DFT results

Calculations on randomly distributed Si vacancies in trinickel silicide in Pm$\bar{3}$m (5.8 per 100 lattice sites, or 23% of the Si sites, begun with parallel moments) with LDA on PBEsol geometries yield a mean size of an atom's magnetic moment of 0.08 μB and a largest size of an atom's magnetic moment of 0.44 μB.